At the DFT (PBEsol) level, TiNbCu3 (space group I4mm) shows a net magnetization of 0.04 μB per atom.

At the r2SCAN meta-GGA level, YNi2P2 (space group I4/mmm, #139) shows an atomic volume of 13.9 Å3/atom.